DFT results

Q: What does ωB97M-V//ωB97X-D3(BJ) give for the gas-phase reaction AsO2(OH)⁻ → AsO(OH)⁻ + O (remark: not checked against measurements)?
A: The D(0 K) is 4.24 eV.

Q: What does ωB97M-V//ωB97X-D3(BJ) give for the fragmentation pathway [CrCl4]⁺ → CrCl3 + [Cl]⁺ (gas phase) (remark: not checked against measurements; unsure, as CCSD(T) disagrees)?
A: The D(0 K) is 4.65 eV.

Q: What does ωB97M-V//ωB97X-D3(BJ) give for ZrHF2⁻(g) → ZrHF(g) + F⁻(g) (remark: not checked against measurements)?
A: The D(0 K) is 4.42 eV.

Q: What does ωB97M-V//ωB97X-D3(BJ) give for the gas-phase dissociation Hdmae⁺ → dmae + H⁺ (parent molecule: 2-dimethylaminoethanol, dmae: 2-dimethylaminoethoxyl radical) (remark: not checked against measurements)?
A: The D(0 K) is 10.26 eV.